Calculated properties

When Li2CuH3 (C2/c) is calculated with r²SCAN + SOC, the SOC-induced valence-band spin splitting is 0.00 meV, the valence-band spin-splitting coefficient α is 0.00 eV Å, the CB spin splitting is 0.00 meV and the conduction band spin splitting parameter αc is 0.00 eV Å.

When Fe2GaY (Pmma, #51) is calculated with r2SCAN (remark: metallic, and in good metals electrons carry most of the heat), the ratio of bulk to shear moduli (K/G) is 1.62, the speed of longitudinal sound waves is 4.97 km s⁻¹, the transverse speed of sound is 2.89 km s⁻¹, the Debye-averaged speed of sound is 3.21 km s⁻¹, the θ_Debye is 371 K and the glass limit of κ_lat is 0.90 W m⁻¹ K⁻¹.